First-principles data

| crystal | symmetry | system | theory | remark | result |
|---|---|---|---|---|---|
| Zn2As2O7 | P-1 | - | r2SCAN | - | me* 0.32 m_e |
| TiMgGe2O7 | C2 | - | HSE06 | - | ΔHf -2.38 eV/atom |
| GaCl3 | P2_1/c | external pressure of 8 GPa | rev-vdW-DF2 | - | me* 0.62 m_e |
| C10H12P2O4 | P-1 | - | HSE06+D3 | doubtful | mh* (harmonic average over directions) 2.447 m_e |
| La2CoLiC | P4/mmm | - | r2SCAN | - | ΔHf -0.13 eV/atom |
| Li3AsSSe3 | Cm | Cm-ordered, unlike-pair fraction 50% | r2SCAN | - | mean atomic volume 22.9 Å³/atom |
| Pd4W | R-3m | - | OFR2 | - | mean atomic volume 14.8 Å³/atom |
| PdCo4Fe3 | Pm | +1.5% (001) biaxial strain, out-of-plane dimension fixed | PET-OMat-S (machine-learned potential) | - | strain energy Es 6.125 meV atom⁻¹; direction-averaged in-plane stress σip (positive for tension) 5.324 GPa |
| BeCN2 | I-42d | +1.5% (001) biaxial strain, out-of-plane dimension fixed | PBEsol | - | me* 0.92 m_e |
| ZnCuPt2 | Cmmm | - | HSE06 | doubtful: it includes the strain energy of another functional's geometry | ΔHf -0.47 eV/atom |
| Ge2ZnO2Cl2 | C2/m | - | rev-vdW-DF2 | doubtful: two programs disagree under rev-vdW-DF2 | me* 0.60 m_e |
| Tl2BaPtO4 | I-4m2 | - | r2SCAN+rVV10 | doubtful: a missing or small moment may come from starting with too little spin, or none | DOS near EF (about ±0.2 eV) 1.171 states/eV per atom |
| AlInBSb3 | Cm | Cm-ordered, unlike-pair fraction 57% | LDA | - | total energy with respect to the Cm configuration with 71% unlike-atom pairs 7.015 meV atom⁻¹ |
| Ag4SiGeS6 | P1 | - | r2SCAN | doubtful | mh* (harmonic average over directions) 1.465 m_e |
| Nb3Pd | Pm-3n | - | HSE06 | - | mean atomic volume 17.1 Å³/atom |
| velikite (SnHgCu2S4) | - | - | HSE06 | doubtful: it includes the strain energy of another functional's geometry | ΔHf -0.39 eV/atom |